* isolated He⁰–I⁰ atom pair, lowest electronic state found, relative to the separated-atom limit: scalar-relativistic Hartree-Fock (remark: not checked against measurements) interatomic potential at 0.35 Å 644.0 eV, interatomic potential at 0.4 Å 463.5 eV, interatomic potential at 0.45 Å 345.2 eV, interatomic potential at 0.5 Å 264.4 eV, interatomic potential at 0.6 Å 162.4 eV, interatomic potential at 0.7 Å 101.5 eV
* an isolated pair of neutral O and Pb atoms, lowest electronic state found, relative to the separate atoms: scalar-relativistic CCSD(T) (remark: not checked against measurements) interatomic potential at 0.8 Å 205.6 eV
* isolated Ge⁰–W⁰ atom pair, lowest electronic state found, relative to the separated-atom limit: scalar-relativistic r²SCAN (remark: not checked against measurements; lacks spin-orbit coupling, which matters here) interatomic potential at 1 Å 177.9 eV, interatomic potential at 1.1 Å 112.2 eV, interatomic potential at 1.2 Å 71.44 eV, interatomic potential at 1.3 Å 45.51 eV, interatomic potential at 1.4 Å 28.28 eV, interatomic potential at 1.5 Å 17.07 eV
* isolated Cr⁰–Nb⁰ atom pair, lowest electronic state found, relative to the separated-atom limit: scalar-relativistic PBE0 (remark: not checked against measurements) interatomic potential at 1.2 Å 30.80 eV, interatomic potential at 1.3 Å 16.29 eV, interatomic potential at 1.4 Å 7.872 eV, interatomic potential at 1.5 Å 3.346 eV, interatomic potential at 1.6 Å 1.253 eV, interatomic potential at 1.8 Å -0.637 eV
* isolated Si⁰–Ni⁰ atom pair, lowest electronic state found, relative to the separated-atom limit: scalar-relativistic Hartree-Fock (remark: not checked against measurements) interatomic potential at 0.5 Å 771.6 eV, interatomic potential at 0.6 Å 446.2 eV, interatomic potential at 0.7 Å 265.7 eV, interatomic potential at 0.8 Å 154.5 eV, interatomic potential at 0.9 Å 91.31 eV, interatomic potential at 1 Å 55.81 eV
* an isolated pair of neutral Br and Y atoms, lowest electronic state found, relative to the separate atoms: scalar-relativistic CCSD(T) (remark: not checked against measurements; less sure, as one determinant describes the pair poorly) interatomic potential at 1.2 Å 83.90 eV
* isolated Al⁰–Rh⁰ atom pair, lowest electronic state found, relative to the separated-atom limit: scalar-relativistic Hartree-Fock (remark: not checked against measurements) interatomic potential at 1.8 Å 1.760 eV, interatomic potential at 2 Å 0.216 eV
* isolated Ca⁰–Co⁰ atom pair, lowest electronic state found, relative to the separated-atom limit: scalar-relativistic ωB97M-V (remark: not checked against measurements) interatomic potential at 0.2 Å 10131.5 eV, interatomic potential at 0.25 Å 6269.3 eV, interatomic potential at 0.3 Å 4024.8 eV, interatomic potential at 0.35 Å 2696.6 eV, interatomic potential at 0.4 Å 1888.0 eV, interatomic potential at 0.45 Å 1375.1 eV
* isolated Lu⁰–Os⁰ atom pair, lowest electronic state found, relative to the separated-atom limit: scalar-relativistic MP2 (remark: not checked against measurements) interatomic potential at 0.8 Å 767.3 eV, interatomic potential at 0.9 Å 441.0 eV, interatomic potential at 1 Å 257.8 eV
* isolated Fe⁰–Rb⁰ atom pair, lowest electronic state found, relative to the separated-atom limit: scalar-relativistic ωB97M-V (remark: not checked against measurements) interatomic potential at 1.2 Å 45.47 eV, interatomic potential at 1.3 Å 29.50 eV, interatomic potential at 1.4 Å 19.30 eV, interatomic potential at 1.5 Å 12.80 eV, interatomic potential at 1.6 Å 8.691 eV, interatomic potential at 1.8 Å 4.115 eV
* an isolated pair of neutral Sc and Co atoms, lowest electronic state found, relative to the separate atoms: scalar-relativistic ωB97M-V (remark: not checked against measurements) interatomic potential at 0.5 Å 1047.8 eV, interatomic potential at 0.6 Å 536.4 eV, interatomic potential at 0.7 Å 284.8 eV, interatomic potential at 0.8 Å 159.3 eV, interatomic potential at 0.9 Å 92.60 eV, interatomic potential at 1 Å 54.20 eV
* isolated Si⁰–As⁰ atom pair, lowest electronic state found, relative to the separated-atom limit: scalar-relativistic ωB97M-V (remark: not checked against measurements) interatomic potential at 1.8 Å -1.849 eV, interatomic potential at 2 Å -3.077 eV